Computed values

aqueous [MoF₃(OH)(H₂O)₂] complex, distorted octahedral, triplet; B3LYP-D4/C-PCM with no outer waters; highest harmonic wavenumber 3814 cm-1
aqueous [MoO₂(C₂O₄)(H₂O)₂] complex, distorted octahedral, singlet, ligand bound by 2 carboxyl O; ligand, in any protonation state: oxalate; B3LYP-D4/C-PCM with no outer waters; highest harmonic wavenumber 3824 cm-1
C₂H₃N₄⁻(aq), singlet; ligand, in any protonation state: 3-amino-1,2,4-triazole; B3LYP-D4/C-PCM with no outer waters; highest harmonic wavenumber 3628 cm-1
aqueous [TiCl4(H2O)2], octahedral, singlet; B3LYP-D4/C-PCM with no outer waters; highest harmonic wavenumber 3808 cm-1
aqueous-phase [Ni(C₃H₄N₂)(H₂O)₅]2+, octahedral, triplet, ligand bound by 1 ring N, protonated at ring N; ligand, in any protonation state: imidazole; B3LYP-D4/C-PCM with no outer waters; highest harmonic wavenumber 3826 cm-1
aqueous [CrF₂(H₂O)₃] complex, square pyramidal, quintet; B3LYP-D4/C-PCM with no outer waters; highest harmonic wavenumber 3841 cm-1
aqueous [Pt(NH3)2(H2O)2]²⁺, square planar, singlet; B3LYP-D4/C-PCM with no outer waters; highest harmonic wavenumber 3773 cm-1
[Cu(CH₂N₅)(OH)]− in water, linear, singlet, ligand bound by 1 ring N; ligand, in any protonation state: 5-aminotetrazolate; B3LYP-D4/C-PCM with no outer waters; highest harmonic wavenumber 3800 cm-1
aqueous [Al(C4H5O6)(H2O)4]²⁺, octahedral, singlet, ligand bound by 1 alcohol OH and 1 carboxyl O, protonated at alcohol O, carboxyl O and coordinated alcohol O; ligand, in any protonation state: L-tartrate; B3LYP-D4/C-PCM with no outer waters; highest harmonic wavenumber 3802 cm-1
aqueous [Fe(C3H3NS)(H2O)5]³⁺, octahedral, sextet, ligand bound by 1 ring N; ligand, in any protonation state: thiazole; B3LYP-D4/C-PCM with no outer waters; highest harmonic wavenumber 3797 cm-1
aqueous-phase [Ru(NO₂)(H₂O)₅]2+, octahedral, doublet, ligand bound by 1 N; ligand, in any protonation state: nitrite; B3LYP-D4/C-PCM with no outer waters; highest harmonic wavenumber 3794 cm-1
C₄H₂O₄²⁻(aq), singlet; ligand, in any protonation state: maleate; B3LYP-D4/C-PCM with no outer waters; highest harmonic wavenumber 3168 cm-1
[Ga(CH₃N₅)₂(OH)₂(H₂O)₂]⁺ cation in water, octahedral, singlet, ligand bound by 2 ring N, protonated at ring N ×2; ligand, in any protonation state: 5-aminotetrazolate; B3LYP-D4/C-PCM with no outer waters; highest harmonic wavenumber 3822 cm-1
aqueous [Hf(C₃H₄O₃)(OH)₂(H₂O)₃] complex, pentagonal bipyramidal, singlet, ligand bound by 1 alcohol O and 1 carboxyl O; ligand, in any protonation state: L-lactate; B3LYP-D4/C-PCM with no outer waters; highest harmonic wavenumber 3855 cm-1
[Co(OH)(H₂O)₅]⁺ cation in water, octahedral quartet, three unpaired electrons; B3LYP-D4/C-PCM with no outer waters; highest harmonic wavenumber 3835 cm-1
aqueous [RuO(OH)4], distorted square pyramidal, singlet; B3LYP-D4/C-PCM with no outer waters; highest harmonic wavenumber 3700 cm-1
[MoO₂(C₃H₂O₄)(OH)(H₂O)]− in water, distorted octahedral, singlet, ligand bound by 2 carboxyl O; ligand, in any protonation state: malonate; B3LYP-D4/C-PCM with no outer waters; highest harmonic wavenumber 3828 cm-1
aqueous [Fe(CN)2(H2O)4]⁺, octahedral, sextet, ligand bound by 2 C; ligand, in any protonation state: cyanide; B3LYP-D4/C-PCM with no outer waters; highest harmonic wavenumber 3806 cm-1
[WOF₅]− in water, octahedrally coordinated, singlet spin state; B3LYP-D4/C-PCM with no outer waters; highest harmonic wavenumber 982 cm-1
aqueous [Ti(C₄H₄O₆)(OH)₂(H₂O)₂] complex, distorted octahedral, singlet, ligand bound by 1 alcohol O and 1 carboxyl O, protonated at alcohol O and carboxyl O; ligand, in any protonation state: L-tartrate; B3LYP-D4/C-PCM with no outer waters; highest harmonic wavenumber 3814 cm-1
[Sr(C₅H₇O₂)(H₂O)₆]⁺ cation in water, dodecahedral, singlet, ligand bound by 2 carbonyl O; ligand, in any protonation state: acetylacetonate; B3LYP-D4/C-PCM with no outer waters; highest harmonic wavenumber 3854 cm-1
C₂H₂N₃⁻(aq), singlet; ligand, in any protonation state: 1,2,3-triazole; B3LYP-D4/C-PCM with no outer waters; highest harmonic wavenumber 3245 cm-1
aqueous [Ir(OH)₄(H₂O)₂] complex, octahedral, S = 1/2; B3LYP-D4/C-PCM with no outer waters; highest harmonic wavenumber 3776 cm-1
aqueous-phase [Ir(NH₃)₅(H₂O)]3+, octahedrally coordinated, singlet spin state; B3LYP-D4/C-PCM with no outer waters; highest harmonic wavenumber 3780 cm-1
C₃H₄O₃²⁻(aq), singlet; ligand, in any protonation state: L-lactate; B3LYP-D4/C-PCM with no outer waters; highest harmonic wavenumber 3094 cm-1
aqueous-phase [Ce(OH)(H₂O)₇]3+, DD-8 geometry, singlet; B3LYP-D4/C-PCM with no outer waters; highest harmonic wavenumber 3826 cm-1
aqueous [VOCl2(H2O)3]⁺, distorted octahedral, singlet; B3LYP-D4/C-PCM with no outer waters; highest harmonic wavenumber 3816 cm-1
[WO₂(OH)(H₂O)₃]⁺ cation in water, distorted octahedron, spin multiplicity 1; B3LYP-D4/C-PCM with no outer waters; highest harmonic wavenumber 3808 cm-1
aqueous-phase [RuF(OH)(H₂O)₄]2+, octahedral, spin multiplicity 3; B3LYP-D4/C-PCM with no outer waters; highest harmonic wavenumber 3759 cm-1
aqueous [Ga(C4H5NO4)(H2O)3]⁺, octahedral, singlet, ligand bound by 1 amine N and 2 carboxyl O; ligand, in any protonation state: L-aspartate; B3LYP-D4/C-PCM with no outer waters; highest harmonic wavenumber 3791 cm-1
aqueous [Ce(C₃H₂O₄)(OH)(H₂O)₆] complex, dodecahedral, doublet, ligand bound by 1 carboxyl O; ligand, in any protonation state: malonate; B3LYP-D4/C-PCM with no outer waters; highest harmonic wavenumber 3840 cm-1
[NbOF₅]²⁻(aq), octahedrally coordinated, singlet spin state; B3LYP-D4/C-PCM with no outer waters; highest harmonic wavenumber 878 cm-1